Relaxed structures from a DFT study of an O vacancy near the interface of amorphous HfO2 on amorphous Al2O3

They can include metastable forms and reference structures, such as a clean host or a free molecule. Learned potentials proposed many of the starting structures, and made any amorphous part.

A periodic cell (Al52Hf40O157, charge +1, net moment 1 μB), relaxed in r2SCAN:
249
Lattice="11 0 0 0 11 0 0 0 23.3476" pbc="T T T"
Al 3.317 7.159 0.026
O 0.761 4.513 0.153
Hf 0.062 6.55 0.233
Hf 1.19 9.487 0.347
Hf 4.697 2.293 0.446
O 9.676 3.092 0.509
O 3.761 5.448 0.539
O 2.419 0.157 0.566
O 7.14 7.252 0.625
Hf 8.178 1.86 0.796
Hf 4.516 9.991 0.98
O 10.092 8.253 1.138
Hf 8.087 8.926 1.064
O 1.749 7.593 1.191
O 4.423 7.827 1.341
O 8.615 10.995 1.482
O 7.486 4.967 1.586
O 0.983 1.934 1.687
O 6.343 9.826 1.748
Hf 5.356 5.809 1.851
O 4.418 1.149 2.023
O 5.067 3.757 1.971
O 10.202 5.665 2.028
Hf 0.077 3.772 2.145
O 0.916 9.827 2.383
O 7.08 1.781 2.629
O 3.477 9.935 2.701
Hf 2.338 0.71 2.763
O 1.654 4.409 3.036
Hf 2.893 8 3.082
Hf 10.675 8.294 3.14
O 8.47 9.011 3.146
Hf 8.435 5.249 3.326
O 3.909 6.286 3.339
Hf 7.432 10.902 3.291
O 9.54 3.474 3.526
O 6.593 6.452 3.494
Hf 5.267 2.624 3.675
O 1.193 7.149 3.744
O 3.444 1.839 4.132
O 9.419 6.951 4.203
O 7.079 3.973 4.346
O 1.226 0.842 4.448
O 8.936 0.55 4.506
O 4.488 4.227 4.621
Hf 2.584 5.162 4.595
O 6.312 9.739 4.584
Hf 7.476 7.918 4.712
Hf 8.359 2.506 5.05
O 3.204 8.508 5.001
O 10.761 9.129 4.982
O 6.411 1.575 5.186
Hf 10.733 0.084 5.496
O 1.86 3.514 5.556
Hf 5.7 5.569 5.626
O 7.73 6.061 5.757
Hf 4.724 9.363 5.821
O 5.753 7.61 5.864
O 4.125 0.275 6.059
Hf 2.568 1.628 6.08
O 10.027 5.077 6.117
O 1.306 6.031 6.079
Hf 10.544 7.18 6.082
O 10.261 2.074 6.198
O 8.522 8.653 6.211
O 3.805 5.873 6.484
O 1.371 0.023 6.838
O 8.073 3.156 6.918
O 4.298 2.83 6.992
Hf 0.591 4.103 7.007
Hf 5.584 1.251 7.202
O 0.974 8.218 7.327
O 9.849 10.617 7.428
O 6.26 5.009 7.506
Hf 8.404 5.108 7.476
O 7.641 0.789 7.57
Hf 7.854 9.811 7.613
O 5.755 10.033 7.644
Hf 2.51 6.88 7.681
O 1.585 2.433 7.831
O 9.596 6.948 7.842
Hf 9.365 1.781 8.088
O 10.036 3.795 8.419
O 1.474 5.314 8.417
Hf 0.614 9.944 8.382
O 3.848 0.792 8.634
Hf 4.839 4.05 8.588
O 5.959 2.387 8.923
O 4.086 5.913 9.27
O 10.977 0.827 9.374
O 8.373 9.221 9.384
O 8.365 5.495 9.524
Hf 4.3 10.02 9.528
Hf 2.173 1.675 9.612
O 3.169 3.52 9.712
O 2.122 10.345 9.729
O 2.243 7.331 9.905
Hf 9.421 7.325 9.866
O 10.983 8.678 9.927
O 8.828 2.175 10.002
O 5.761 8.495 9.997
Hf 2.158 5.231 10.323
O 5.883 10.988 10.405
O 0.773 3.766 10.54
Hf 9.561 4.049 10.516
O 5.583 4.018 10.795
Hf 4.513 7.155 10.842
Hf 5.579 1.951 10.884
O 10.535 6.036 10.993
Hf 7.253 9.608 11.089
O 3.709 1.435 11.216
Hf 10.172 0.853 11.302
O 3.627 8.979 11.257
Hf 1.503 8.907 11.375
O 8.376 7.871 11.504
O 1.272 1.445 11.586
O 8.235 0.266 11.776
O 8.225 4.438 12.029
O 3.206 5.966 11.996
O 6.124 6.522 12.006
O 10.152 2.711 12.112
Al 6.496 4.779 12.053
O 10.963 10.119 12.101
Al 0.864 3.172 12.223
Al 2.733 1.201 12.723
O 6.454 2.079 12.698
Al 10.739 6.268 12.762
O 1.105 7.45 12.812
Al 7.473 7.326 12.982
O 6.819 9.095 13.003
O 0.658 4.777 13.078
O 2.113 10.447 13.201
Al 8.106 1.331 13.337
O 2.249 2.909 13.342
O 9.065 6.321 13.549
O 4.237 0.639 13.643
Al 2.744 6.605 13.63
O 9.814 0.737 13.673
O 6.567 4.604 13.842
Al 0.324 10.671 13.875
Al 8.356 4.542 13.97
O 3.525 8.196 13.996
Al 5.609 1.544 14.2
O 8.617 2.809 14.292
Al 3.563 10.013 14.26
O 7.007 0.474 14.529
O 4.36 5.869 14.473
Al 1.523 4.087 14.671
O 6.744 7.295 14.737
Al 6.82 9.711 14.675
O 0.861 1.203 14.873
Al 10.212 2.118 14.91
Al 4.884 7.535 15.02
Al 5.376 4.615 15.126
O 1.937 5.839 15.067
O 10.814 9.629 15.206
O 10.827 3.812 15.324
O 5.164 9.495 15.294
O 5.214 2.809 15.384
O 8.216 9.171 15.616
O 8.412 5.197 15.789
O 3.05 10.802 15.773
Al 8.198 7.293 15.89
Al 2.182 1.341 16.038
O 2.397 3.195 15.981
O 9.973 7.07 16.2
O 9.643 1.207 16.317
Al 10.239 5.179 16.427
Al 9.314 10.407 16.352
Al 0.051 8.446 16.499
O 4.299 7.342 16.683
Al 2.271 6.256 16.808
O 5.843 4.891 16.875
Al 4.334 10.305 16.996
O 1.62 7.919 17.149
Al 5.502 2.402 17.156
O 5.293 0.729 17.309
Al 7.629 4.659 17.327
O 0.721 5.497 17.347
O 7.243 2.849 17.357
O 7.352 7.168 17.484
Al 8.51 1.653 17.56
O 10.341 9.687 17.629
O 8.009 10.975 17.604
O 2.481 1.55 17.745
Al 2.532 3.389 17.777
Al 5.608 7.625 17.814
O 9.581 4.376 17.93
O 3.189 5.175 17.897
O 5.52 9.343 18.025
O 2.958 10.071 18.201
O 4.407 3.166 18.415
Al 4.901 4.984 18.451
Al 2.118 8.656 18.684
Al 6.867 10.256 18.695
O 1.167 3.542 18.95
Al 0.156 5.045 19.024
O 9.128 2.054 19.133
O 7.613 5.127 19.069
Al 2.685 0.508 19.249
O 5.317 6.588 19.179
Al 10.693 10.376 19.228
Al 8.008 6.975 19.267
O 9.729 6.878 19.503
O 7.65 8.866 19.504
O 0.855 0.633 19.553
Al 8.816 3.842 19.584
O 0.68 8.989 19.672
O 3.061 7.921 19.949
O 1.12 6.252 19.964
O 6.704 0.434 20.094
Al 1.001 2.304 20.199
O 2.754 1.992 20.29
O 5.357 4.442 20.273
Al 3.98 3.213 20.384
O 9.453 10.787 20.388
Al 8.266 1.285 20.531
O 10.267 4.231 20.543
Al 0.008 7.557 20.45
O 3.781 10.646 20.542
Al 2.693 6.312 20.781
O 7.843 3.049 20.872
Al 5.726 6.1 20.984
O 7.271 6.987 21.006
O 2.988 4.534 21.128
Al 3.982 8.895 21.146
Al 7.252 8.728 21.211
Al 5.282 0.318 21.258
O 5.072 2.25 21.422
Al 6.383 3.5 21.641
O 5.667 9.383 21.555
O 4.328 6.975 21.727
O 0.485 2.415 21.915
Al 9.558 10.638 22.131
O 0.084 8.091 22.165
O 8.486 1.017 22.314
Al 10.385 3.875 22.343
O 6.39 5.106 22.419
O 1.947 6.352 22.435
O 8.406 9.314 22.429
O 9.452 5.546 22.724
O 3.114 8.97 22.792
Al 2.514 4.564 22.902
O 0.089 10.959 22.901
O 5.154 0.404 23.039
O 2.828 2.799 23.244
Al 1.35 1.55 23.291
O 6.624 2.736 23.305
Al 7.783 5.726 23.325

A periodic cell (Al52Hf40O157, charge +1, net moment 1 μB), relaxed in r2SCAN:
249
Lattice="11 0 0 0 11 0 0 0 23.3476" pbc="T T T"
Al 3.311 7.148 0.039
O 0.752 4.503 0.157
Hf 0.052 6.538 0.249
Hf 1.182 9.475 0.342
Hf 4.689 2.27 0.442
O 9.669 3.081 0.511
O 3.754 5.437 0.547
O 2.412 0.144 0.566
O 7.122 7.24 0.633
Hf 8.169 1.846 0.798
Hf 4.498 9.981 0.999
O 10.061 8.228 1.145
Hf 8.066 8.919 1.061
O 1.733 7.586 1.211
O 4.41 7.815 1.358
O 8.598 10.982 1.485
O 7.475 4.958 1.599
O 0.971 1.924 1.684
O 6.326 9.815 1.754
Hf 5.352 5.793 1.855
O 4.415 1.115 2.02
O 5.056 3.733 1.966
O 10.182 5.634 2.03
Hf 0.056 3.754 2.144
O 0.879 9.845 2.369
O 7.069 1.769 2.625
O 3.445 9.908 2.725
Hf 2.32 0.695 2.757
O 1.645 4.408 3.022
Hf 2.865 7.975 3.11
Hf 10.636 8.339 3.144
O 8.452 9.011 3.151
Hf 8.434 5.248 3.341
O 3.885 6.265 3.344
Hf 7.404 10.89 3.304
O 9.527 3.461 3.534
O 6.576 6.435 3.5
Hf 5.265 2.598 3.665
O 1.134 7.18 3.772
O 3.43 1.832 4.113
O 9.416 6.961 4.198
O 1.216 0.815 4.439
O 7.062 3.954 4.35
O 8.928 0.53 4.498
O 4.497 4.215 4.601
Hf 2.599 5.088 4.577
O 6.279 9.701 4.57
Hf 7.477 7.906 4.718
Hf 8.354 2.485 5.043
O 3.206 8.423 5.047
O 10.741 9.129 5.012
O 6.412 1.537 5.17
Hf 10.72 0.087 5.506
O 1.827 3.476 5.531
Hf 5.745 5.53 5.611
O 7.764 6.023 5.713
Hf 4.721 9.329 5.836
O 5.737 7.552 5.868
O 4.111 0.234 6.037
Hf 2.565 1.6 6.062
O 10.103 5.098 6.105
O 1.417 6.024 6.083
Hf 10.651 7.17 6.055
O 10.262 2.055 6.189
O 8.459 8.679 6.219
O 3.885 5.64 6.676
O 1.368 0.015 6.835
O 4.261 2.783 6.888
O 8.114 3.17 6.896
Hf 0.633 4.106 7.026
Hf 5.562 1.234 7.204
O 1.037 8.21 7.336
O 9.848 10.622 7.443
O 6.336 4.993 7.499
Hf 8.46 5.121 7.461
O 7.629 0.814 7.581
Hf 7.852 9.833 7.631
O 5.754 10.028 7.638
Hf 2.573 6.87 7.722
O 1.606 2.432 7.826
O 9.644 6.974 7.808
Hf 9.367 1.791 8.083
O 10.062 3.802 8.409
Hf 4.741 4.128 8.395
O 1.488 5.326 8.438
Hf 0.627 9.939 8.383
O 3.856 0.796 8.618
O 5.892 2.481 8.844
O 4.089 5.941 9.284
O 10.991 0.84 9.37
O 8.382 9.219 9.39
O 8.402 5.515 9.504
Hf 2.175 1.681 9.617
Hf 4.323 10.049 9.563
O 3.21 3.522 9.698
O 2.13 10.354 9.73
O 2.249 7.334 9.918
Hf 9.437 7.336 9.852
O 10.997 8.685 9.925
O 8.83 2.196 9.992
O 5.769 8.522 10.012
Hf 2.186 5.229 10.344
O 5.923 0.04 10.374
O 0.806 3.753 10.535
Hf 9.574 4.061 10.515
Hf 5.544 2.042 10.813
O 5.573 4.064 10.835
Hf 4.536 7.166 10.863
O 10.552 6.04 10.989
Hf 7.267 9.632 11.091
O 3.706 1.409 11.199
Hf 10.188 0.856 11.297
O 3.638 8.99 11.272
Hf 1.514 8.912 11.381
O 8.4 7.888 11.502
O 1.278 1.442 11.593
O 8.265 0.27 11.769
O 8.243 4.461 12.025
O 3.222 5.979 12.006
O 6.146 6.548 12.021
O 10.162 2.72 12.101
Al 6.512 4.801 12.067
O 10.972 10.122 12.1
Al 0.874 3.17 12.224
O 6.453 2.073 12.644
Al 2.742 1.196 12.719
Al 10.751 6.273 12.757
O 1.117 7.456 12.817
Al 7.501 7.348 12.983
O 6.839 9.111 13.004
O 0.676 4.782 13.07
O 2.118 10.445 13.206
Al 8.109 1.346 13.313
O 2.263 2.909 13.339
O 4.239 0.641 13.639
O 9.084 6.331 13.553
Al 2.754 6.612 13.639
O 9.822 0.747 13.668
O 6.584 4.607 13.85
Al 0.329 10.676 13.875
Al 8.371 4.553 13.973
O 3.538 8.2 13.999
Al 5.616 1.561 14.156
O 8.624 2.817 14.279
Al 3.574 10.018 14.262
O 7.011 0.494 14.512
O 4.372 5.871 14.473
Al 1.533 4.089 14.67
O 6.758 7.301 14.736
Al 6.828 9.732 14.674
O 0.866 1.207 14.873
Al 10.214 2.122 14.906
Al 4.899 7.537 15.019
Al 5.383 4.613 15.124
O 1.946 5.84 15.07
O 10.819 9.635 15.208
O 10.833 3.818 15.319
O 5.175 9.502 15.295
O 5.222 2.803 15.373
O 8.219 9.183 15.617
O 8.422 5.199 15.791
O 3.06 10.807 15.775
Al 8.202 7.305 15.895
Al 2.187 1.343 16.037
O 2.404 3.196 15.982
O 9.976 7.077 16.206
O 9.646 1.213 16.316
Al 10.245 5.184 16.43
Al 9.322 10.413 16.354
Al 0.057 8.45 16.5
O 4.301 7.339 16.68
Al 2.28 6.259 16.811
O 5.846 4.89 16.873
Al 4.337 10.306 17.001
Al 5.507 2.396 17.148
O 1.623 7.92 17.154
O 5.305 0.722 17.336
Al 7.632 4.66 17.325
O 0.728 5.499 17.349
O 7.247 2.849 17.352
O 7.352 7.166 17.484
Al 8.513 1.655 17.56
O 10.348 9.69 17.631
O 8.015 10.977 17.607
O 2.484 1.549 17.745
Al 2.538 3.388 17.778
Al 5.606 7.621 17.816
O 9.588 4.379 17.934
O 3.193 5.173 17.901
O 5.516 9.337 18.026
O 2.956 10.069 18.204
O 4.412 3.163 18.412
Al 4.905 4.978 18.452
Al 2.117 8.655 18.691
Al 6.859 10.263 18.688
O 1.17 3.54 18.95
Al 0.16 5.04 19.024
O 9.125 2.055 19.136
O 7.612 5.124 19.067
O 5.317 6.582 19.18
Al 10.692 10.373 19.232
Al 2.683 0.506 19.25
Al 8.004 6.975 19.268
O 9.723 6.885 19.513
O 7.644 8.868 19.498
O 0.853 0.632 19.552
Al 8.815 3.842 19.587
O 0.679 8.987 19.682
O 1.115 6.247 19.974
O 3.057 7.914 19.955
O 6.7 0.431 20.098
Al 0.999 2.302 20.2
O 2.752 1.989 20.291
O 5.355 4.436 20.277
Al 3.978 3.209 20.388
O 9.45 10.784 20.39
Al 8.262 1.282 20.532
O 10.267 4.228 20.545
Al 0.005 7.554 20.46
O 3.771 10.639 20.549
Al 2.687 6.306 20.791
O 7.843 3.048 20.877
Al 5.723 6.096 20.988
O 7.265 6.985 21.004
O 2.984 4.527 21.136
Al 7.246 8.726 21.203
Al 3.976 8.887 21.153
Al 5.277 0.306 21.259
O 5.067 2.242 21.429
O 5.662 9.375 21.547
Al 6.38 3.494 21.646
O 4.322 6.966 21.735
O 0.479 2.408 21.914
Al 9.551 10.631 22.131
O 0.085 8.087 22.179
O 8.479 1.01 22.315
Al 10.378 3.868 22.343
O 6.388 5.1 22.424
O 1.94 6.345 22.447
O 8.397 9.307 22.429
O 9.445 5.539 22.731
O 3.108 8.958 22.801
Al 2.507 4.553 22.909
O 0.083 10.952 22.9
O 5.144 0.382 23.041
O 2.821 2.786 23.247
Al 1.341 1.539 23.288
O 6.616 2.724 23.308
Al 7.777 5.715 23.338

A periodic cell (Al52Hf40O157, charge +2), relaxed in r2SCAN:
249
Lattice="11 0 0 0 11 0 0 0 23.3476" pbc="T T T"
Al 3.363 7.133 0.037
O 0.799 4.484 0.15
Hf 0.121 6.521 0.205
Hf 4.72 2.256 0.448
Hf 1.228 9.431 0.352
O 9.711 3.096 0.507
O 3.804 5.415 0.544
O 2.458 0.105 0.633
O 7.235 7.233 0.61
Hf 8.213 1.875 0.784
Hf 8.178 8.891 1.014
Hf 4.574 9.976 1.023
O 10.217 8.277 1.109
O 1.8 7.53 1.21
O 4.459 7.81 1.367
O 8.721 0.006 1.454
O 7.532 4.925 1.561
O 6.449 9.821 1.644
O 0.999 1.891 1.698
Hf 5.384 5.75 1.852
O 4.479 1.108 2.037
O 5.102 3.718 1.988
O 10.26 5.68 2.033
Hf 0.115 3.738 2.123
O 1.072 9.71 2.435
O 7.152 1.773 2.658
Hf 2.365 0.648 2.776
O 3.638 9.91 2.853
O 1.715 4.367 2.99
Hf 2.929 7.98 3.103
Hf 10.744 8.177 3.122
O 8.584 8.96 3.089
Hf 7.575 10.883 3.194
Hf 8.48 5.217 3.294
O 3.965 6.264 3.372
O 9.575 3.45 3.512
O 6.65 6.416 3.467
Hf 5.275 2.583 3.698
O 1.265 7.035 3.773
O 3.429 1.829 4.109
O 9.462 6.909 4.212
O 7.111 3.973 4.346
O 1.218 0.785 4.443
O 6.388 9.703 4.36
O 8.948 0.522 4.551
O 4.501 4.205 4.614
Hf 2.572 5.134 4.554
Hf 7.535 7.907 4.657
Hf 8.358 2.49 5.046
O 10.829 9.073 4.96
O 3.22 8.402 5.07
O 6.396 1.589 5.253
Hf 10.742 0.028 5.509
O 1.817 3.494 5.519
Hf 5.731 5.596 5.539
Hf 4.796 9.449 5.538
O 5.74 7.63 5.743
O 7.737 6.089 5.766
O 4.061 0.248 6.025
Hf 2.535 1.605 6.052
O 10.031 5.082 6.11
O 1.329 5.994 6.123
Hf 10.566 7.179 6.096
O 10.296 2.063 6.222
O 8.56 8.668 6.153
O 3.869 5.697 6.63
O 1.351 0.004 6.873
O 4.199 2.741 6.897
O 8.111 3.143 6.911
Hf 0.563 4.06 6.982
Hf 5.534 1.177 7.237
O 5.82 9.98 7.313
O 6.283 4.963 7.43
O 1.034 8.208 7.37
O 9.834 10.61 7.443
Hf 8.406 5.107 7.462
Hf 7.839 9.806 7.561
O 7.598 0.789 7.695
Hf 2.487 6.776 7.715
O 1.606 2.439 7.842
O 9.612 6.961 7.843
Hf 9.337 1.787 8.098
Hf 4.702 4.124 8.302
O 10.034 3.815 8.43
O 1.555 5.197 8.438
Hf 0.575 9.928 8.41
O 3.83 0.725 8.656
O 5.853 2.518 8.844
O 4.083 5.899 9.277
O 8.238 9.151 9.346
O 10.962 0.85 9.382
O 8.331 5.517 9.506
Hf 2.074 1.667 9.618
O 2.297 7.331 9.848
O 2.036 10.351 9.798
O 3.347 3.375 9.859
Hf 9.36 7.33 9.875
O 10.931 8.663 9.94
O 8.843 2.197 10.02
O 5.551 8.736 10.052
Hf 4.194 10.331 10.084
Hf 2.255 5.176 10.359
O 5.964 0.226 10.466
O 0.873 3.716 10.509
Hf 9.54 4.086 10.518
Hf 5.351 2.214 10.791
O 5.569 4.18 10.853
Hf 4.472 7.211 10.858
O 10.504 6.025 10.989
Hf 7.243 9.711 11.089
O 3.634 1.101 11.214
Hf 10.137 0.921 11.326
O 8.375 7.957 11.526
Hf 1.382 8.925 11.452
O 3.487 8.944 11.472
O 1.228 1.448 11.627
O 8.239 0.3 11.793
O 8.224 4.499 12.024
O 3.197 6.011 12.007
O 6.114 6.635 11.994
O 10.157 2.797 12.105
Al 6.51 4.888 12.077
O 10.885 10.143 12.119
Al 0.878 3.193 12.224
O 6.331 2.123 12.619
Al 2.65 1.161 12.781
Al 10.716 6.261 12.762
O 1.06 7.455 12.836
Al 7.462 7.418 12.995
O 6.775 9.173 12.99
O 0.699 4.8 13.053
O 2.033 10.429 13.236
Al 8.026 1.399 13.309
O 2.285 2.924 13.312
O 9.78 0.809 13.648
O 9.059 6.359 13.551
O 4.149 0.652 13.695
Al 2.733 6.621 13.665
O 6.569 4.687 13.848
Al 0.26 10.708 13.89
Al 8.348 4.598 13.983
Al 5.537 1.593 14.149
O 3.464 8.206 14.079
O 8.571 2.855 14.267
Al 3.499 10.009 14.304
O 6.946 0.538 14.494
O 4.351 5.905 14.476
Al 1.522 4.093 14.674
O 6.735 7.349 14.733
Al 6.784 9.776 14.675
O 0.845 1.243 14.845
Al 10.171 2.163 14.89
Al 4.871 7.569 15.047
Al 5.373 4.654 15.125
O 1.927 5.837 15.079
O 10.774 9.665 15.216
O 10.803 3.851 15.288
O 5.136 9.525 15.302
O 5.193 2.858 15.354
O 8.188 9.22 15.602
O 8.408 5.231 15.791
O 2.982 10.777 15.809
Al 8.189 7.337 15.893
O 2.372 3.19 15.982
Al 2.15 1.337 16.052
O 9.965 7.105 16.201
O 9.622 1.234 16.294
Al 10.227 5.207 16.427
Al 9.303 10.431 16.355
Al 0.049 8.474 16.506
O 4.315 7.366 16.712
Al 2.25 6.261 16.819
O 5.845 4.916 16.872
Al 4.332 10.313 16.997
Al 5.492 2.424 17.12
O 1.618 7.932 17.15
O 5.261 0.757 17.25
O 7.232 2.865 17.338
Al 7.629 4.669 17.324
O 0.707 5.51 17.35
Al 8.497 1.674 17.55
O 7.361 7.189 17.491
O 10.336 9.712 17.631
O 8.004 10.994 17.602
O 2.473 1.55 17.753
Al 2.537 3.388 17.778
Al 5.622 7.648 17.837
O 9.576 4.37 17.915
O 3.186 5.183 17.888
O 5.543 9.37 18.038
O 2.982 10.068 18.223
O 4.408 3.178 18.404
Al 4.899 4.998 18.442
Al 2.14 8.652 18.69
Al 6.906 10.246 18.713
O 1.178 3.547 18.951
Al 0.16 5.048 19.027
O 9.121 2.061 19.12
O 7.625 5.133 19.069
O 5.325 6.591 19.189
Al 10.713 10.383 19.226
Al 2.701 0.505 19.258
Al 8.039 6.968 19.264
O 9.763 6.845 19.495
O 7.699 8.86 19.504
O 0.875 0.631 19.566
Al 8.825 3.842 19.578
O 0.688 8.984 19.659
O 1.148 6.236 19.97
O 3.072 7.917 19.966
O 6.727 0.428 20.102
Al 1.025 2.305 20.199
O 2.777 1.99 20.289
O 5.383 4.434 20.268
Al 4.009 3.202 20.371
Al 0.039 7.546 20.435
O 9.479 10.806 20.385
Al 8.286 1.289 20.529
O 10.285 4.211 20.535
O 3.791 10.636 20.563
Al 2.722 6.298 20.784
O 7.867 3.052 20.883
Al 5.755 6.093 20.978
O 7.303 6.98 21.006
O 3.019 4.516 21.131
Al 7.288 8.722 21.207
Al 4.006 8.885 21.159
Al 5.299 0.303 21.258
O 5.093 2.237 21.425
O 5.7 9.371 21.544
Al 6.396 3.493 21.637
O 4.359 6.963 21.737
O 0.512 2.394 21.92
Al 9.614 10.658 22.123
O 0.148 8.063 22.151
O 8.53 1.025 22.316
Al 10.419 3.855 22.327
O 6.414 5.097 22.42
O 1.991 6.323 22.443
O 8.476 9.311 22.398
O 9.5 5.527 22.716
O 3.146 8.947 22.816
Al 2.551 4.53 22.899
O 0.156 10.938 22.902
O 5.149 0.376 23.04
Al 1.376 1.505 23.298
O 6.639 2.718 23.306
O 2.85 2.76 23.256
Al 7.827 5.698 23.301

A periodic cell (Al52Hf40O157), relaxed in r2SCAN:
249
Lattice="11 0 0 0 11 0 0 0 23.3476" pbc="T T T"
Al 3.315 7.17 0.031
O 0.763 4.521 0.151
Hf 0.056 6.559 0.251
Hf 1.201 9.505 0.343
Hf 4.705 2.293 0.444
O 2.427 0.17 0.544
O 9.678 3.084 0.51
O 3.763 5.461 0.538
O 7.123 7.267 0.621
Hf 8.178 1.846 0.811
Hf 4.516 9.998 0.994
Hf 8.069 8.951 1.094
O 1.751 7.612 1.178
O 10.055 8.235 1.152
O 4.427 7.837 1.341
O 8.602 10.985 1.473
O 7.482 4.98 1.586
O 0.994 1.944 1.679
O 6.317 9.83 1.818
Hf 5.361 5.824 1.856
O 4.413 1.145 2.013
O 5.068 3.759 1.958
O 10.192 5.646 2.015
Hf 0.077 3.774 2.152
O 0.882 9.867 2.353
O 7.062 1.768 2.617
O 3.44 9.937 2.687
Hf 2.345 0.727 2.762
O 1.649 4.417 3.044
Hf 2.889 8.001 3.098
Hf 10.657 8.347 3.149
O 8.447 9.036 3.173
Hf 8.436 5.265 3.33
O 3.904 6.286 3.331
Hf 7.385 10.9 3.382
O 9.544 3.479 3.527
O 6.602 6.465 3.491
Hf 5.287 2.631 3.664
O 1.166 7.185 3.706
O 3.473 1.836 4.133
O 9.418 6.96 4.182
O 7.087 3.972 4.342
O 1.247 0.861 4.439
O 8.966 0.567 4.484
O 4.507 4.229 4.61
Hf 2.602 5.154 4.608
Hf 7.463 7.932 4.739
O 6.391 9.763 4.766
O 3.175 8.486 5.014
O 10.765 9.159 4.981
O 6.445 1.556 5.146
Hf 8.385 2.514 5.053
Hf 10.758 0.108 5.49
O 1.89 3.51 5.563
Hf 5.713 5.553 5.639
O 7.741 6.05 5.759
O 5.741 7.584 5.848
O 1.321 6.044 6.044
Hf 4.621 9.277 6.025
O 4.16 0.25 6.059
Hf 2.617 1.63 6.095
O 10.043 5.073 6.111
Hf 10.526 7.173 6.079
O 10.276 2.085 6.186
O 8.583 8.587 6.234
O 3.809 5.853 6.476
O 1.401 0.037 6.821
O 8.088 3.166 6.913
O 4.33 2.808 6.98
Hf 0.623 4.126 7.011
Hf 5.629 1.225 7.182
O 0.934 8.202 7.305
O 9.892 10.614 7.414
O 7.702 0.804 7.503
O 6.27 5.006 7.519
Hf 8.418 5.104 7.484
Hf 2.551 6.95 7.65
Hf 7.902 9.819 7.577
O 5.831 10.079 7.694
O 1.597 2.435 7.83
O 9.613 6.907 7.857
Hf 9.409 1.782 8.082
O 10.059 3.8 8.415
O 1.489 5.341 8.397
Hf 0.675 9.927 8.356
O 3.849 0.786 8.636
Hf 4.861 4.031 8.601
O 5.982 2.357 8.907
O 4.1 5.898 9.277
O 10.995 0.821 9.365
O 8.381 9.228 9.362
Hf 4.273 9.951 9.431
O 8.369 5.482 9.534
Hf 2.203 1.665 9.607
O 3.174 3.517 9.683
O 2.132 10.345 9.747
O 2.222 7.323 9.915
Hf 9.432 7.331 9.861
O 10.988 8.688 9.911
O 8.841 2.177 9.986
O 5.789 8.468 10.011
Hf 2.173 5.239 10.287
O 5.877 10.962 10.386
Hf 9.574 4.048 10.512
O 0.777 3.788 10.55
O 5.615 3.994 10.769
Hf 4.526 7.145 10.833
Hf 5.612 1.905 10.867
O 10.529 6.046 11.002
Hf 7.245 9.604 11.061
O 3.728 1.49 11.23
O 3.632 8.958 11.237
Hf 10.192 0.837 11.285
Hf 1.52 8.887 11.352
O 8.377 7.868 11.493
O 1.287 1.449 11.581
O 8.25 0.267 11.765
O 8.24 4.431 12.036
Al 6.507 4.759 12.041
O 3.206 5.958 11.995
O 6.131 6.5 12.008
O 10.159 2.692 12.103
O 10.98 10.114 12.1
Al 0.867 3.174 12.22
Al 2.748 1.21 12.716
O 6.474 2.078 12.691
Al 10.74 6.269 12.764
O 1.111 7.446 12.823
Al 7.474 7.325 12.966
O 6.825 9.092 12.994
O 0.632 4.767 13.099
O 2.127 10.46 13.209
Al 8.125 1.327 13.322
O 2.244 2.91 13.352
O 4.252 0.642 13.641
O 9.063 6.328 13.555
Al 2.742 6.608 13.62
O 9.822 0.726 13.684
O 6.572 4.591 13.838
Al 0.338 10.667 13.869
Al 8.362 4.538 13.962
O 3.531 8.198 13.999
Al 5.628 1.547 14.188
O 8.632 2.806 14.291
Al 3.574 10.019 14.256
O 7.022 0.473 14.524
O 4.365 5.867 14.477
Al 1.522 4.085 14.672
O 6.746 7.293 14.733
Al 6.83 9.709 14.662
O 0.866 1.199 14.884
Al 10.22 2.11 14.913
Al 4.889 7.533 15.015
Al 5.381 4.612 15.12
O 1.942 5.837 15.066
O 10.825 9.628 15.208
O 10.836 3.8 15.347
O 5.175 9.497 15.294
O 5.225 2.803 15.384
O 8.224 9.169 15.609
O 8.418 5.193 15.788
O 3.066 10.807 15.774
Al 8.204 7.289 15.877
Al 2.192 1.343 16.036
O 2.408 3.198 15.983
O 9.979 7.067 16.201
O 9.649 1.204 16.323
Al 9.322 10.405 16.346
Al 10.245 5.175 16.429
Al 0.055 8.443 16.499
O 4.307 7.344 16.681
Al 2.275 6.255 16.805
O 5.848 4.888 16.873
Al 4.345 10.303 16.995
O 1.625 7.918 17.149
Al 5.507 2.4 17.155
O 5.299 0.728 17.323
Al 7.634 4.657 17.325
O 7.25 2.846 17.361
O 0.725 5.5 17.351
O 7.361 7.168 17.478
Al 8.515 1.648 17.563
O 10.345 9.685 17.631
O 8.014 10.97 17.604
O 2.485 1.551 17.746
Al 2.537 3.39 17.778
Al 5.617 7.624 17.809
O 9.586 4.375 17.933
O 3.194 5.177 17.897
O 5.527 9.341 18.028
O 2.963 10.071 18.2
O 4.411 3.167 18.413
Al 4.906 4.984 18.45
Al 2.122 8.656 18.684
Al 6.874 10.254 18.698
O 1.17 3.544 18.95
Al 0.159 5.049 19.029
O 9.137 2.05 19.134
O 7.618 5.128 19.066
Al 2.692 0.509 19.248
O 5.326 6.587 19.174
Al 10.696 10.374 19.232
Al 8.014 6.975 19.265
O 9.736 6.878 19.503
O 7.66 8.865 19.506
O 0.86 0.632 19.553
Al 8.821 3.841 19.583
O 0.684 8.988 19.675
O 3.067 7.923 19.946
O 1.125 6.255 19.966
O 6.711 0.435 20.092
Al 1.004 2.305 20.199
O 2.757 1.995 20.288
O 5.36 4.443 20.271
Al 3.984 3.216 20.389
O 9.457 10.781 20.395
Al 8.273 1.283 20.534
O 10.268 4.234 20.545
Al 0.011 7.558 20.459
O 3.788 10.651 20.54
Al 2.697 6.316 20.784
O 7.842 3.048 20.862
Al 5.731 6.1 20.984
O 7.276 6.985 21.002
O 2.992 4.539 21.128
Al 3.989 8.896 21.145
Al 7.26 8.725 21.216
Al 5.292 0.315 21.26
O 5.077 2.249 21.423
O 5.675 9.383 21.538
Al 6.391 3.499 21.647
O 4.333 6.977 21.723
O 0.491 2.423 21.912
Al 9.551 10.635 22.143
O 0.075 8.096 22.17
O 8.486 1.021 22.312
Al 10.384 3.881 22.352
O 6.397 5.108 22.414
O 1.949 6.361 22.433
O 8.396 9.317 22.443
O 9.45 5.551 22.724
O 3.126 8.977 22.785
Al 2.517 4.574 22.905
O 0.089 10.965 22.892
O 5.178 0.396 23.042
O 2.838 2.809 23.238
Al 1.358 1.562 23.287
O 6.632 2.734 23.302
Al 7.782 5.741 23.33
